First-principles data

* W5Mo4 (space group #139), (101) slab, d_slab = 11.9 Å: HSEsol workfunction 4.01 eV
* B1 InAs, (110) slab, d_slab = 16.0 Å: DFT-PBEsol workfunction 4.64 eV [measured: InAs (F-43m): work function 4.9 eV (single crystal, (110) face, n-type)]